Computed values

With HISS, we obtain for oxygen interstitial near the heterointerface of an amorphous HfO2 film on amorphous InGaZn4O7 (0.3 Å into amorphous HfO2 from interface 2, bonded to 1 O at charge +2 and to 1 Hf + 1 In + 1 Zn at charge -2) (remark: one site in one model; shallow levels aren't counted; includes a wider rearrangement of the stack; the defect moves or rebonds away from this site; its depth differs with its charge) a stable charge state q at EF = EV (amorphous InGaZn4O7) of 2 e and a defect charge state with the Fermi level at the conduction band edge of amorphous InGaZn4O7 of -2 e.
With r2SCAN meta-GGA, we obtain for N on O's site with added H near the interface of amorphous Al2O3 on amorphous InGaZn4O7 (6.4 Å into the amorphous InGaZn4O7 from interface 1) (remark: one site in one model; shallow levels aren't counted; includes a wider rearrangement of the stack; a more oxidized form may be more stable) a stable charge state q at EF = EV (amorphous InGaZn4O7) of 6 e.